Calculated properties

According to r²SCAN, Si7C (I-42m) has a K$_0$ of 117 GPa.
At the r²SCAN level, trigonal Co$_2$Ni (P-3m1) shows a near-Fermi-level density of states (DOS, window half-width ≈ 0.4 eV) of 0.940 states/eV per atom, a spin polarization near the Fermi level of -70.87 %, a highest Gamma-point phonon wavenumber of the calculated cell of 265.9 1/cm and a maximum atom-resolved spin moment of 1.893 Bohr magnetons.
At the SCAN level, trigonal TiPb$_2$S$_3$Se$_3$ (P3m1) shows a calculated E$_{gap}$ of 0.0 eV.
At the LDA level, tetragonal MgCdZn$_2$O$_4$ (I-4m2) shows a c$_{13}$ of 134.3 GPa, a c$_{33}$ of 316.6 GPa, a c$_{44}$ of 82.33 GPa, a polycrystalline Poisson's ratio ν (Hill average) of 0.308, a polycrystalline longitudinal sound velocity of 6.656 km/s and a transverse elastic wave velocity in the polycrystal of 3.506 km/s.